Simulation summary

crystal; symmetry; functional; result
TiCr3Cu2S8; R-3m, rhombohedral; r2SCAN; "root-mean-square displacement of Cu along one axis at 0 K 0.046 Å; root-mean-square displacement of Cr along one axis at 0 K 0.043 Å; root-mean-square displacement of Ti along one axis at 0 K 0.052 Å; root-mean-square displacement of S along one axis at 0 K 0.048 Å"
CuAlP2S6; R3; r2SCAN+rVV10; "root-mean-square displacement of Cu along one axis at 0 K 0.055 Å; root-mean-square displacement of Al along one axis at 0 K 0.056 Å; root-mean-square displacement of P along one axis at 0 K 0.046 Å; root-mean-square displacement of S along one axis at 0 K 0.053 Å"
Ag2Mn(BO3)2; R-3; r2SCAN+U; "root-mean-square displacement of Ag along one axis at 0 K 0.044 Å; root-mean-square displacement of Mn along one axis at 0 K 0.036 Å; root-mean-square displacement of B along one axis at 0 K 0.052 Å; root-mean-square displacement of O along one axis at 0 K 0.056 Å"
GdTlS2; R-3m, rhombohedral; r2SCAN+rVV10; "root-mean-square displacement of Tl along one axis at 0 K 0.045 Å; root-mean-square displacement of Gd along one axis at 0 K 0.035 Å; root-mean-square displacement of S along one axis at 0 K 0.053 Å"
Fe2VAl; Fm-3m; r2SCAN; "root-mean-square displacement of Fe along one axis at 0 K 0.035 Å; root-mean-square displacement of V along one axis at 0 K 0.037 Å; root-mean-square displacement of Al along one axis at 0 K 0.043 Å"
L12 AlCu3; -; r2SCAN; "root-mean-square displacement of Cu along one axis at 0 K 0.043 Å; root-mean-square displacement of Al along one axis at 0 K 0.051 Å"
bowieite (rhodium(III) sulfide); -; r2SCAN; "root-mean-square displacement of Rh along one axis at 0 K 0.031 Å; root-mean-square displacement of S along one axis at 0 K 0.042 Å"
MnLaO4; P21/c, monoclinic; r2SCAN+U; "root-mean-square displacement of La along one axis at 0 K 0.035 Å; root-mean-square displacement of Mn along one axis at 0 K 0.039 Å; root-mean-square displacement of O along one axis at 0 K 0.063 Å"
Ni2SrTeO6; R3, rhombohedral; r2SCAN+U; "root-mean-square displacement of Sr along one axis at 0 K 0.040 Å; root-mean-square displacement of Ni along one axis at 0 K 0.040 Å; root-mean-square displacement of Te along one axis at 0 K 0.028 Å; root-mean-square displacement of O along one axis at 0 K 0.055 Å"
holmium oxide (Ho2O3); Ia-3, cubic; r2SCAN; "root-mean-square displacement of Ho along one axis at 0 K 0.029 Å; root-mean-square displacement of O along one axis at 0 K 0.053 Å"
AlIn2P3; I-4m2, tetragonal; r2SCAN; "root-mean-square displacement of In along one axis at 0 K 0.040 Å; root-mean-square displacement of Al along one axis at 0 K 0.052 Å; root-mean-square displacement of P along one axis at 0 K 0.049 Å"
IrRhLaO6; P-31c, trigonal; r2SCAN; "root-mean-square displacement of La along one axis at 0 K 0.036 Å; root-mean-square displacement of Rh along one axis at 0 K 0.032 Å; root-mean-square displacement of Ir along one axis at 0 K 0.028 Å; root-mean-square displacement of O along one axis at 0 K 0.057 Å"
AuSbTe; C2/c; r2SCAN+rVV10; "root-mean-square displacement of Au along one axis at 0 K 0.037 Å; root-mean-square displacement of Sb along one axis at 0 K 0.039 Å; root-mean-square displacement of Te along one axis at 0 K 0.039 Å"
Ca2SrTe3; Immm, orthorhombic; r2SCAN+rVV10; "root-mean-square displacement of Sr along one axis at 0 K 0.045 Å; root-mean-square displacement of Ca along one axis at 0 K 0.056 Å; root-mean-square displacement of Te along one axis at 0 K 0.041 Å"
Ru2Ag3LiO6; C2/m, monoclinic; r2SCAN; "root-mean-square displacement of Li along one axis at 0 K 0.088 Å; root-mean-square displacement of Ag along one axis at 0 K 0.040 Å; root-mean-square displacement of Ru along one axis at 0 K 0.032 Å; root-mean-square displacement of O along one axis at 0 K 0.054 Å"
BGO (bismuth germanate); -; r2SCAN; "root-mean-square displacement of Bi along one axis at 0 K 0.032 Å; root-mean-square displacement of Ge along one axis at 0 K 0.036 Å; root-mean-square displacement of O along one axis at 0 K 0.063 Å"
Co2Sr3O5Cl2; Imm2, orthorhombic; r2SCAN+U; "root-mean-square displacement of Sr along one axis at 0 K 0.042 Å; root-mean-square displacement of Co along one axis at 0 K 0.040 Å; root-mean-square displacement of O along one axis at 0 K 0.061 Å; root-mean-square displacement of Cl along one axis at 0 K 0.056 Å"
Gd2SiO4Te; Pbcm, orthorhombic; r2SCAN; "root-mean-square displacement of Gd along one axis at 0 K 0.033 Å; root-mean-square displacement of Si along one axis at 0 K 0.040 Å; root-mean-square displacement of O along one axis at 0 K 0.055 Å; root-mean-square displacement of Te along one axis at 0 K 0.037 Å"
brownmillerite-type dicalcium aluminate; -; r2SCAN; "root-mean-square displacement of Ca along one axis at 0 K 0.046 Å; root-mean-square displacement of Al along one axis at 0 K 0.044 Å; root-mean-square displacement of O along one axis at 0 K 0.054 Å"
Sr2IrO8H8; P21/c, monoclinic; r2SCAN; "root-mean-square displacement of Sr along one axis at 0 K 0.042 Å; root-mean-square displacement of Ir along one axis at 0 K 0.030 Å; root-mean-square displacement of O along one axis at 0 K 0.063 Å; root-mean-square displacement of H along one axis at 0 K 0.135 Å"
HP-potassium triborate; C2/c, monoclinic; r2SCAN; "root-mean-square displacement of K along one axis at 0 K 0.063 Å; root-mean-square displacement of B along one axis at 0 K 0.051 Å; root-mean-square displacement of O along one axis at 0 K 0.054 Å"
Ni16Mg6As7; Fm-3m, cubic; r2SCAN; "root-mean-square displacement of Mg along one axis at 0 K 0.058 Å; root-mean-square displacement of Ni along one axis at 0 K 0.045 Å; root-mean-square displacement of As along one axis at 0 K 0.039 Å"
Cu2SrGe2; I4/mmm, tetragonal; r2SCAN; "root-mean-square displacement of Sr along one axis at 0 K 0.040 Å; root-mean-square displacement of Cu along one axis at 0 K 0.049 Å; root-mean-square displacement of Ge along one axis at 0 K 0.042 Å"
Zn2Ag2Ba3P4; P-3m1, trigonal; r2SCAN+rVV10; "root-mean-square displacement of Ba along one axis at 0 K 0.039 Å; root-mean-square displacement of Ag along one axis at 0 K 0.041 Å; root-mean-square displacement of Zn along one axis at 0 K 0.051 Å; root-mean-square displacement of P along one axis at 0 K 0.053 Å"